DFT results

Crystal, Space group, System, Method, Result
Sc₂SiTe, "P6₃/mmc, #194", -, hybrid DFT (HSE06), computed VBM–CBM gap 0.0 eV
Ag₁₆Ta₁₅WO₄₈, "R3̄, #148", -, DFT (r2SCAN), cell volume per atom 12 Å³ per atom
ordered LiTe₀.₅S₁.₅, "P2₁/c, #14", "neutral S-site vacancy, in the sulfur-rich limit", DFT (r2SCAN), energy of formation 0.8 eV
Y₃Tl, "P6₃/mmc, #194", -, DFT (r2SCAN), largest local moment 0.41 Bohr magnetons; volume magnetization μ0M 0.19 T; magnitude of the spin polarisation P at the Fermi energy 80 %; magnetic energy difference ΔE = E_other − EFM (lowest-energy other order) 14 meV per magnetic atom
RaSr(O₂)₂, "C2/m, #12", -, r2SCAN+rVV10, elongation of the Wulff shape 1.04; flatness of the equilibrium crystal habit 1.24; fraction of the Wulff shape covered by the predominant {hkl} family 39 %; area-weighted mean surface energy from the Wulff construction 0.55 J m-2; E_form (5 nm NP) -1.956 eV/atom
Zn4TeSe3, R3m, -, G0W0 with spin-orbit coupling, computed VBM–CBM gap 1.6 eV
BiTa₇O₁₉, "P6̄c2, #188", -, DFT (r2SCAN), calculated density 8.78 g/cm³; energy relative to competing phases -10 meV per atom; cohesive energy per atom 7.10 eV/atom
Gd₂SCl₄, "C2/c, #15", -, hybrid DFT (HSE06), computed smallest direct gap 4.68 eV